Simulation summary

PBEsol run on amorphous SiO2 with 4.1 OH per nm², band of the O-H stretch of hydrogen-bonded OH bonded to Hf and Si (one mode per cell) at the reacting site before the step O-H* + O-Hf(OH)3* → (O)2Hf(OH)2* + H2O (earlier: HfCl4 binds at O-H and loses Cl as HCl, then H2O replaces the grafted group's Cl with OH, releasing HCl (three times)), 1.5 nm² cell (remark: not checked against measurements; one small patch, and a learned potential made the glass; rough, from few k-points) finished: in-plane IR intensity per cell (x + y) = 1600 km/mol
r2SCAN+rVV10 run on pristine Si(001)(2×1), band of the bend of SiH bonded to three Si (2 modes per cell) at the reacting site after the step GeH3CH3(g) → GeH2CH3* + H* (at the two atoms of one dimer (bare Si and bare Si)), slab model with a cell area of 2.4 nm² (remark: not checked against measurements; the product may have lower forms) finished: infrared intensity per cell for polarization perpendicular to the surface = 0.6 km/mol